First-principles data

r²SCAN run on Mg5PdAu2Sn2 in P4/mbm, No. 127 finished: mean Bader effective charge QB of Mg = 1.54 e, mean Bader effective charge QB of Pd = -2.56 e, mean Bader effective charge QB of Au = -1.97 e, mean Bader effective charge QB of Sn = -0.60 e
r²SCAN run on Pt2Ge3 in R-3c, No. 167 finished: unscreened free-electron (Drude) plasma energy = 3.33 eV, smallest principal Drude plasma energy ħω_p = 3.03 eV, energy of the lowest-lying plasmon = 17.55 eV, solar energy absorption of an opaque layer = 41 %, visible light transmittance of a 10 nm film = 21 %, width of the hyperbolic frequency range = 0.00 eV
r²SCAN run on Pb2ZrF8 in Pnma, No. 62 finished: mean Pb Bader volume = 20.3 Å³, mean Zr Bader volume = 9.2 Å³, mean F Bader volume = 12.8 Å³
r²SCAN run on CuAu6Sb in P4/mmm, No. 123 finished: copper 3d occupation number per atom = 9.8, copper 3d band centre (filled states only, Fermi level at zero) = -2.26 eV, gold 5d occupation number per atom = 9.7, gold 5d band centre (filled states only, Fermi level at zero) = -4.45 eV, antimony 5s occupation number per atom = 1.9, antimony 5s band centre (filled states only, Fermi level at zero) = -9.33 eV
r²SCAN run on Pt6Cu5Al in Cmmm finished: plasma energy = 5.92 eV, square root of the mean-square Fermi velocity = 6.71 ×10⁵ m/s, interconnect figure of merit ρλ = 10.1 ×10⁻¹⁶ Ω m², lowest free-carrier plasma energy = 5.71 eV, Drude plasma energy (maximum over directions) = 6.19 eV, ρλ along the most favorable axis = 9.16 ×10⁻¹⁶ Ω m²
r²SCAN run on W2Mn3Si in R-3m, No. 166 finished: enthalpy of formation = -0.14 eV atom⁻¹
r²SCAN run on BaAu9In2 in R-3m finished: ρλ product along the least favorable axis = 23.7 ×10⁻¹⁶ Ω m²
r2SCAN+rVV10 run on H2BOF3·H2O in P2_1/c, No. 14 finished: hole mass along the a-axis = 4.1 m0, effective hole mass along the crystallographic c axis = 13 m0
r²SCAN run on MgZnGe in Pnma, No. 62 finished: single-crystal elastic constant C44 = 17.3 GPa, single-crystal elastic constant C55 = 40.6 GPa, single-crystal elastic constant C66 = 12.5 GPa
r²SCAN run on Gd2W2O9 in P2_1/c, No. 14, 155Gd Mössbauer spectrum finished: site-averaged isomer shift δIS (rel. to SmPd3 source) = 0.61 mm/s
r²SCAN run on Tc5Si3 in I4/mcm, No. 140 finished: mean Tc Bader volume = 14.6 Å³, mean Si Bader volume = 11.1 Å³
r²SCAN run on Sr3Ca12Ag in P4/mmm finished: mean Bader effective charge QB of Sr = 0.85 e, mean Bader effective charge QB of Ca = 0.01 e, mean Bader effective charge QB of Ag = -2.71 e
r²SCAN run on cubic Tl2O3 finished: enthalpy of formation = -0.78 eV atom⁻¹; vs measured: formation enthalpy = -390.6 kJ/mol (298 K)
HSE run on CaICl in C2/m, No. 12 finished: theoretical energy band gap = 5.27 eV
r²SCAN run on LaNi3B in Imma, No. 74 finished: ε2^inter(0.5 eV) = 60, ε2^inter(0.75 eV) = 54, ε2^inter(1 eV) = 45, ε2^inter(1.25 eV) = 33, ε2^inter(1.5 eV) = 31, ε2^inter(2 eV) = 23
r²SCAN run on Pd13Te2 in P-1 finished: mean Bader effective charge QB of Pd = -0.07 e, mean Bader effective charge QB of Te = 0.46 e
r2SCAN+rVV10 run on BiHgBr5 in C2/c, No. 15 finished: theoretical minimum direct band gap with spin-orbit coupling = 1.30 eV
r²SCAN run on CdSbS2Cl in Pnma finished: hole effective mass along the b axis = 2.1 m0, effective hole mass along the crystallographic c axis = 2.7 m0, hole mass along the a-axis = 3.2 m0
r²SCAN run on Co3AlSi5 in C2/c, No. 15 finished: reflectance dip wavelength = 490 nm, reflectance R(λ_dip) = 29 %
r²SCAN run on LaPtAl5 in P4/mmm, No. 123 finished: electronic DOS at the Fermi energy = 0.38 per eV per atom
r²SCAN run on ScZr2Au in Immm finished: magnitude of ms(Zr) with SOC = 0.26 μ_B
r²SCAN run on ZrTi5Zn4 in P4/mmm, No. 123 finished: bulk modulus B = 119 GPa
r²SCAN run on MoMn8Ru3 in P3m1, No. 156 finished: ρλ product along the least favorable axis = 53.2 ×10⁻¹⁶ Ω m²
r²SCAN run on Na4GeO4 in P-1, No. 2 finished: enthalpy of formation = -1.87 eV atom⁻¹
r2SCAN+rVV10 run on K2InPuBr6 in P2_1/c, No. 14 finished: VB1–VB2 splitting in the spin channel of the VBM = 0.00 eV, energy separation between the spin-up and spin-down valence-band maxima = 0.49 eV
r2SCAN+rVV10 run on LiCuCl4 in P2_1/c, No. 14 finished: formation energy relative to the convex hull = 43 meV atom⁻¹, atomisation energy per atom = 2.94 eV atom⁻¹, crystallographic density Dx = 2.89 g cm⁻³
r2SCAN+rVV10 run on CsAlGeSe3 in Cmcm, No. 63 finished: electron mass parallel to the c-axis = 0.071 m0, me* along a = 1.9 m0, effective mass of electrons along the crystallographic b axis = 39 m0
r2SCAN+rVV10 run on TlHgIrCl6 in P312, No. 149 finished: theoretical minimum direct band gap = 2.10 eV, theoretical band gap including spin-orbit coupling = 1.53 eV
r²SCAN run on Ag12AlSn3 in P4/mmm, No. 123 finished: ρλ product along the least favorable axis = 13.0 ×10⁻¹⁶ Ω m²
r2SCAN shifted to the HSE06 gap run on Ba3SrRu2O9 in P-3m1, No. 164 finished: theoretical absorption onset energy minus bandgap = 0.34 eV, lowest photon energy with direct absorption coefficient α_dir ≥ 10 μm⁻¹ = 3.06 eV, α_dir(589 nm) = 0.00 per μm, ideal PCE at 0.5 μm absorber thickness (direct transitions only) = 5.3 %
r²SCAN run on Co2Ni5Pt2 in C2/m finished: mean Co Bader volume = 10.1 Å³, mean Ni Bader volume = 10.6 Å³, mean Pt Bader volume = 16.6 Å³
HSE run on BaSb2As in C2/m, No. 12 finished: theoretical band gap including spin-orbit coupling = 0.00 eV